the β-In0.25Ga1.75O3/β-In0.5Ga1.5O3 heterojunction, pseudomorphic on β-In0.5Ga1.5O3(010) was studied in a dielectric-dependent hybrid with spin–orbit coupling, where its conduction band offset Ec(β-In0.5Ga1.5O3) − Ec(β-In0.25Ga1.75O3) equals -0.173 eV, its computed band gap Eg of β-In0.25Ga1.75O3 equals 4.590 eV and its computed band gap Eg of β-In0.5Ga1.5O3 equals 4.401 eV.

Within HSE06 with spin–orbit coupling, InP/In0.6875Ga0.3125As0.6875P0.3125 on InP(110) is found to have a conduction band offset Ec(In0.6875Ga0.3125As0.6875P0.3125) − Ec(InP) of -0.254 eV, a valence band offset Ev(InP) − Ev(In0.6875Ga0.3125As0.6875P0.3125) of -0.337 eV, a computed band gap Eg of InP of 1.384 eV and a computed band gap Eg of In0.6875Ga0.3125As0.6875P0.3125 of 0.794 eV.

Within HSE06 with spin–orbit coupling, the Al0.9375Ga0.0625As0.8125P0.1875/In0.5Ga0.5P heterojunction, pseudomorphic on GaAs(001) is found to have a conduction band offset Ec(In0.5Ga0.5P) − Ec(Al0.9375Ga0.0625As0.8125P0.1875) of 0.101 eV, a valence band offset Ev(Al0.9375Ga0.0625As0.8125P0.1875) − Ev(In0.5Ga0.5P) of -0.117 eV, a computed band gap Eg of Al0.9375Ga0.0625As0.8125P0.1875 of 1.956 eV and a computed band gap Eg of In0.5Ga0.5P of 1.940 eV.

Within a dielectric-dependent hybrid with spin–orbit coupling, the LaAl0.75Sc0.25O3/Ba0.5Sr0.5Hf0.25Ti0.75O3 heterojunction, pseudomorphic on K0.5Na0.5NbO3(001) (remark: this method failed a lab check: barrier for electrons) is found to have a conduction band offset Ec(Ba0.5Sr0.5Hf0.25Ti0.75O3) − Ec(LaAl0.75Sc0.25O3) of -2.365 eV.

Within HSE06 with spin–orbit coupling, In0.875Al0.125P/In0.8125Ga0.1875As0.875P0.125 on InP(001) is found to have a conduction band offset Ec(In0.8125Ga0.1875As0.875P0.125) − Ec(In0.875Al0.125P) of -0.538 eV, a valence band offset Ev(In0.875Al0.125P) − Ev(In0.8125Ga0.1875As0.875P0.125) of -0.493 eV, a computed band gap Eg of In0.875Al0.125P of 1.573 eV and a computed band gap Eg of In0.8125Ga0.1875As0.875P0.125 of 0.542 eV.

Within HSE06 with spin–orbit coupling, the Si0.25Ge0.75/Ge0.96875Sn0.03125 heterojunction, pseudomorphic on Ge(001) is found to have a conduction band offset Ec(Ge0.96875Sn0.03125) − Ec(Si0.25Ge0.75) of 0.044 eV, a valence band offset Ev(Si0.25Ge0.75) − Ev(Ge0.96875Sn0.03125) of -0.218 eV, a computed band gap Eg of Si0.25Ge0.75 of 0.788 eV and a computed band gap Eg of Ge0.96875Sn0.03125 of 0.614 eV.

the Hg0.4375Zn0.5625Te/Zn0.5Mg0.5Te heterojunction, pseudomorphic on MgSe0.375Te0.625(001) was studied in HSE06 with spin–orbit coupling, where its conduction band offset Ec(Zn0.5Mg0.5Te) − Ec(Hg0.4375Zn0.5625Te) equals 0.976 eV, its valence band offset Ev(Hg0.4375Zn0.5625Te) − Ev(Zn0.5Mg0.5Te) equals 0.591 eV, its computed band gap Eg of Hg0.4375Zn0.5625Te equals 0.844 eV and its computed band gap Eg of Zn0.5Mg0.5Te equals 2.411 eV.

Within HSE06 with spin–orbit coupling, In0.1875Al0.8125Sb/GaSb on In0.1875Al0.8125Sb(001) is found to have a conduction band offset Ec(GaSb) − Ec(In0.1875Al0.8125Sb) of -0.714 eV, a valence band offset Ev(In0.1875Al0.8125Sb) − Ev(GaSb) of -0.463 eV, a computed band gap Eg of In0.1875Al0.8125Sb of 1.482 eV and a computed band gap Eg of GaSb of 0.305 eV.

Within HSE06 with spin–orbit coupling, the InAs0.5625P0.4375/AlAs0.5625Sb0.4375 heterojunction, pseudomorphic on InP(001) is found to have a conduction band offset Ec(AlAs0.5625Sb0.4375) − Ec(InAs0.5625P0.4375) of 0.807 eV, a valence band offset Ev(InAs0.5625P0.4375) − Ev(AlAs0.5625Sb0.4375) of -0.021 eV, a computed band gap Eg of InAs0.5625P0.4375 of 0.767 eV and a computed band gap Eg of AlAs0.5625Sb0.4375 of 1.553 eV.

Within HSE06 with spin–orbit coupling, the Mg0.375Cd0.0625Zn0.5625O/Mg0.1875Zn0.8125O heterojunction, pseudomorphic on In0.3125Al0.6875N(0001) is found to have a conduction band offset Ec(Mg0.1875Zn0.8125O) − Ec(Mg0.375Cd0.0625Zn0.5625O) of -0.074 eV, a computed band gap Eg of Mg0.375Cd0.0625Zn0.5625O of 3.104 eV and a computed band gap Eg of Mg0.1875Zn0.8125O of 2.860 eV.

the β-Al1.5Ga0.5O3/β-Al0.25Ga1.75O3 heterojunction, pseudomorphic on β-Al1.25Ga0.75O3(001) was studied in a dielectric-dependent hybrid with spin–orbit coupling, where its conduction band offset Ec(β-Al0.25Ga1.75O3) − Ec(β-Al1.5Ga0.5O3) equals -1.226 eV, its computed band gap Eg of β-Al1.5Ga0.5O3 equals 6.972 eV and its computed band gap Eg of β-Al0.25Ga1.75O3 equals 5.494 eV.

Within HSE06 with spin–orbit coupling, the GaAs0.125Sb0.875/Al0.1875Ga0.8125As0.125Sb0.875 heterojunction, pseudomorphic on InAs0.8125P0.1875(001) is found to have a conduction band offset Ec(Al0.1875Ga0.8125As0.125Sb0.875) − Ec(GaAs0.125Sb0.875) of 0.148 eV, a valence band offset Ev(GaAs0.125Sb0.875) − Ev(Al0.1875Ga0.8125As0.125Sb0.875) of 0.072 eV, a computed band gap Eg of GaAs0.125Sb0.875 of 0.574 eV and a computed band gap Eg of Al0.1875Ga0.8125As0.125Sb0.875 of 0.794 eV.

Within HSE06 with spin–orbit coupling, the In0.125Al0.375Ga0.5N/Al0.25Ga0.75N heterojunction, pseudomorphic on GaN(0001) is found to have a conduction band offset Ec(Al0.25Ga0.75N) − Ec(In0.125Al0.375Ga0.5N) of 0.235 eV, a computed band gap Eg of In0.125Al0.375Ga0.5N of 3.254 eV and a computed band gap Eg of Al0.25Ga0.75N of 3.683 eV.

Within HSE06 with spin–orbit coupling, Al0.0625Ga0.9375As0.3125P0.6875/Al0.625Ga0.375P on GaP(110) is found to have a conduction band offset Ec(Al0.625Ga0.375P) − Ec(Al0.0625Ga0.9375As0.3125P0.6875) of -0.279 eV, a valence band offset Ev(Al0.0625Ga0.9375As0.3125P0.6875) − Ev(Al0.625Ga0.375P) of 0.606 eV, a computed band gap Eg of Al0.0625Ga0.9375As0.3125P0.6875 of 1.872 eV and a computed band gap Eg of Al0.625Ga0.375P of 2.199 eV.

the Al0.875Ga0.125P/AlAs0.1875P0.8125 heterojunction, pseudomorphic on Al0.4375Ga0.5625P(110) was studied in HSE06 with spin–orbit coupling, where its conduction band offset Ec(AlAs0.1875P0.8125) − Ec(Al0.875Ga0.125P) equals -0.079 eV, its valence band offset Ev(Al0.875Ga0.125P) − Ev(AlAs0.1875P0.8125) equals -0.111 eV, its computed band gap Eg of Al0.875Ga0.125P equals 2.218 eV and its computed band gap Eg of AlAs0.1875P0.8125 equals 2.028 eV.

Within HSE06 with spin–orbit coupling, the In0.125Al0.875As/Ge heterojunction, pseudomorphic on In0.125Al0.875As(110) (remark: this method failed a lab check: barrier for electrons) is found to have a conduction band offset Ec(Ge) − Ec(In0.125Al0.875As) of -0.295 eV.